First-principles data

Q: What does MS-B86bl give for MoPt3 (Pmmn, orthorhombic)?
A: The atomic volume is 14.9 Å3/atom.

Task: estimate the PET-OMat-S (machine-learned potential) result for RuCo4NiIn2 (R-3m, rhombohedral).
Answer: shear modulus (VRH average) 36.17 GPa, aggregate Young's modulus Y (VRH) 101.1 GPa, single-crystal elastic constant C11 257.4 GPa, single-crystal elastic constant C12 127.7 GPa, single-crystal elastic constant C13 103.0 GPa and single-crystal elastic constant C33 294.2 GPa

Q: What does r²SCAN give for Ti5In2 (C2/m) (-1% uniaxial strain along [001])?
A: The atomic volume is 18.2 Å3/atom.

Task: estimate the MACE-MPA-0 (machine-learned potential) result for Zn6SSeTe4 (P3m1, trigonal).
Answer: shear modulus (VRH average) 20.06 GPa, aggregate Young's modulus Y (VRH) 52.72 GPa, single-crystal elastic constant C11 74.08 GPa, single-crystal elastic constant C12 37.50 GPa, single-crystal elastic constant C13 27.23 GPa and single-crystal elastic constant C33 93.21 GPa

Task: estimate the GGA-PBEsol result for Mg4GaSn5 (P4/mmm, tetragonal).
Answer: frequency of the lowest Γ-point optical mode (negative values denote imaginary frequencies) 21.04 cm⁻¹, optical reflectivity at a wavelength of 589 nm 77.07 %, optical constant n at 589 nm 2.490, imaginary part of the refractive index at 589 nm 5.591, optical constant n at 193 nm 0.221 and imaginary part of the refractive index at 193 nm 1.974

Task: estimate the EV93 result for anti-ThCr2Si2-type Gd2BiO2 (sheared by +4.5% between the [001] and [100] axes).
Answer: magnetic moment per atom 2.79 μB per atom

Task: estimate the PET-MAD-S 1.6 (machine-learned potential) result for CuInSn (F-43m, cubic).
Answer: atomic volume 21.4 Å3/atom

Q: What does PET-MAD-S 1.6 (machine-learned potential) give for LaAgSe (P4/nmm)?
A: The atomic volume is 29.3 Å3/atom.